Simulation summary

Crystal & Space group & System & Method & Density of electronic states g(E) within roughly 0.4 eV on either side of the Fermi level [states/eV per atom] \\
\hline
Pt$_4$Rh & #166 & iridium substitutional on platinum (Ir$_{\mathrm{Pt}}$) (next to 12 Pt), 1 in every 28 substituted & r2SCAN+D3(BJ)-ATM & 1.475 \\
Nb4AlC3 & P63/mmc & Li substituting for Al, 25% Li & LDA & 0.331 \\